Computed values

rSCAN run on (001) molybdenum surface, 9.5 Å thick (remark: doubtful: it includes the strain energy of another functional's geometry) finished: E_surf = 3.3 J m-2 [expt.: Mo (Im-3m): mean surface energy 1.96 J/m² (at melting point)]
SevenNet-0 (machine-learned potential) run on (110) ordered Si0.5Ge0.5O2 surface (I41md), 6.5 Å thick finished: E_surf = 0.8 J m-2
PET-OMat-S (machine-learned potential) run on (11-20) ordered Ta0.5Nb0.5C surface (R-3m), 6.3 Å thick finished: E_surf = 2.9 J m-2
MACE-MPA-0 (machine-learned potential) run on NiCu (Pm-3m), (110) surface, 6.0 Å film finished: E_surf = 1.7 J m-2
DFT-PBEsol run on (010) ordered Ge0.25Si0.75O2 surface (Immm), 9.0 Å thick finished: E_surf = 1.4 J m-2
DFT-PBEsol run on delta-AuSn (P63/mmc), (10-10) surface, 15.0 Å film finished: E_surf = 0.7 J m-2
DFT-PBEsol run on (0001) A7 antimony surface, 14.7 Å thick finished: E_surf = 0.3 J m-2
DFT-PBEsol run on (11-20) Ga4AlN3P2 surface (R3m), 6.8 Å thick finished: E_surf = 0.7 J m-2